DFT results

At the DFT-PBEsol level, Li7B2 (space group P-6m2) shows a phonon-limited resistivity at 300 K along the best direction of 10.68 μΩ cm, a ratio of the highest to the lowest resistivity by direction of 3.92, a phonon-limited resistivity at 77 K by Ziman's formula of 1.56 μΩ cm, a rise of the phonon-limited resistivity with temperature at 300 K of 0.42 % per K, a Drude lifetime of the electrons at 300 K of 12.4 fs and a plasma energy in PBEsol of 5.27 eV.

At the DFT-PBEsol level, Li₂IrGa (space group F4̄3m) shows a phonon-limited resistivity at 300 K along the best direction of 6.75 μΩ cm, a ratio of the highest to the lowest resistivity by direction of 1.00 and a resistivity at 300 K of a square wire 8 nm wide of 21.3 μΩ cm.

According to DFT-PBEsol, PdH (space group Fm-3m) has a phonon-limited resistivity at 300 K along the best direction of 46.28 μΩ cm, a ratio of the highest to the lowest resistivity by direction of 1.00, a phonon-limited resistivity at 77 K by Ziman's formula of 5.09 μΩ cm, a rise of the phonon-limited resistivity with temperature at 300 K of 0.40 % per K, a Drude lifetime of the electrons at 300 K of 2.3 fs and a plasma energy in PBEsol of 6.72 eV.

According to DFT-r2SCAN, MgIn (space group P4/mmm) has a phonon-limited resistivity at 300 K along the best direction of 5.06 μΩ cm, a ratio of the highest to the lowest resistivity by direction of 1.23, a phonon-limited resistivity at 77 K by Ziman's formula in r2SCAN of 1.09 μΩ cm, a rise of the phonon-limited resistivity with temperature at 300 K in r2SCAN of 0.35 % per K, a Drude lifetime of the electrons at 300 K in r2SCAN of 9.8 fs and a plasma energy in r2SCAN of 9.63 eV.